Simulation summary

r²SCAN ΔSCF predicts that Si on Hf's site next to a vacancy of O in HfSiO4 in I41/amd (charge -2, atom: O with 2 Si at 1.63 to 1.89 Å and 1 Hf at 2.23 Å, 1.9 Å from the defect) (remark: such values missed their lab check) has a core-level O 1s binding-energy shift (relative to the perfect crystal) of -0.49 eV, an initial-state part of the O 1s shift (relative to the perfect crystal) of -0.38 eV and a final-state (screening) part of the O 1s shift (relative to the perfect crystal) of -0.11 eV.
r²SCAN ΔSCF predicts that an O atom (neighbours Ga at 1.84 Å (which has 4 O), Zn at 1.86 Å (4 O), Zn at 1.94 Å (4 O); 2.43 Å from the defect) at an O vacancy with one H 2.1 Å away (charge -1; as H on metal; the missing O was bonded to 1 Ga and 3 Zn; the metals nearest to the vacant site are Ga at 1.7 Å, Zn at 1.8 Å, Zn at 2.0 Å, Zn at 2.6 Å and Zn at 2.7 Å) in amorphous InGaZnO4 (cooled at 270 K/ps) (remark: not checked against measurements; a learned potential made the glass; it may ionize in a larger cell; metals trap two of the electrons, and in HSE06 such forms are almost never as stable as charge +1; includes a lasting rearrangement of the glass; without the cell's charged background, about 0.2 eV higher per unit of positive charge) has a core-level O 1s binding-energy shift (relative to its element's mean in the defect-free film) of -0.15 eV.